First-principles data

antimony(III) telluride (R-3m) | r2SCAN+D4 | calculated lowest direct band-gap energy E_dir 0.328 eV
ordered Ge1.5Si1.5N4 (Imm2), under biaxial strain of +1% in the (001) plane | HSE06@PBE | calculated lowest direct band-gap energy E_dir 3.229 eV
InSe (Pnnm) | AM05 (remark: doubtful: it relaxed to a cell whose proportions differ from the given one's by over 8%) | calculated lowest direct band-gap energy E_dir 1.171 eV; vs experiment: InSe (rhombohedral, R3m): smallest direct gap = 1.35 eV
titanium dioxide (P3221), biaxially strained by +1.5% in the (0001) plane, cell otherwise fixed | PBEsol0 | calculated lowest direct band-gap energy E_dir 5.689 eV; vs experiment: unstrained TiO2 (anatase, I41/amd): smallest direct gap = 3.5 eV